* MnRhPtAl (I-4m2): r²SCAN log moment slope with log volume 0.41, hydrostatic bulk modulus 197 GPa
* barium scandium iridium oxide (BaScIrO6) (No. 149): r²SCAN elastic constant (C11) 159 GPa, elastic constant (C12) 87.5 GPa, elastic constant (C13) 54.3 GPa, elastic constant (C33) 92.4 GPa, elastic constant (C44) 30.1 GPa, elastic constant (C15) -14.7 GPa
* ZrHSeI (R3m): r²SCAN+rVV10 formation energy -1.14 eV/atom
* EuAg2Si2 (I4/mmm): r²SCAN states at the Fermi level per eV per atom of its element (Eu 5d) 0.33, states at the Fermi level per eV per atom of its element (Eu 4f) 0.94, states at the Fermi level per eV per atom of its element (Ag 4d) 0.059, states at the Fermi level per eV per atom of its element (Si 3p) 0.30
* Gd3WO6(BO3) (P63): r²SCAN mean spins with what they induce (Gd) 7 μB
* La4SbSeS2 (No. 10): r²SCAN+rVV10 shear modulus 40.9 GPa, Young's modulus 104 GPa, Poisson ratio 0.27, density 6.02 g/cm³, hydrostatic bulk modulus 74.9 GPa, universal anisotropy index 1.9
* Hf2TiNi3PdAs4 (No. 6): r²SCAN bulk modulus 146 GPa
* La4RuPd2 (C2/m): r²SCAN formation energy -0.59 eV/atom
* C8H16Cu4I4S4 (No. 85): r²SCAN + spin-orbit coupling valence spin splitting 0.00 meV, valence spin splitting coefficient α 0.00 eV Å, conduction spin splitting 0.00 meV, conduction spin splitting coefficient α 0.00 eV Å
* Hf3Fe2Zn3 (P-62m): r²SCAN electrons per atom (filled shells, Hf 5d) 3.4, band centre from the Fermi level (filled shells, Hf 5d) -2.32 eV, electrons per atom (filled shells, Fe 3d) 6.9, band centre from the Fermi level (filled shells, Fe 3d) -2.41 eV, electrons per atom (filled shells, Zn 3d) 9.9, band centre from the Fermi level (filled shells, Zn 3d) -7.46 eV
* PaH2Te (Pmmn): HSE sizes of the largest moments within atomic spheres (Pa) 0.73 μB
* thallium actinium uranium telluride (Tl3Ac2UTe6) (No. 12): r²SCAN+rVV10 hole mass (at 8° from a) 17 m_e, hole mass (along b) 36 m_e
* zinc phosphide (ZnP4) (No. 92): r²SCAN r2SCAN gap without the coupling 1.14 eV
* Y5Pd4Ag intermetallic (No. 123): r²SCAN volume 21.9 Å³/atom
* Sn2SeBrCl (No. 13): r²SCAN+rVV10 shifted to the HSE06 gap refractive index at 589 nm (along b) 2.83, refractive index at 589 nm (at 3° from c) 3.18, refractive index at 589 nm (nearly perpendicular to the bc plane) 3.35
* Cd5Te4Se (No. 156): r²SCAN + spin-orbit coupling valence spin splitting 0.00 meV, conduction spin splitting 0.00 meV, conduction spin splitting coefficient α 0.19 eV Å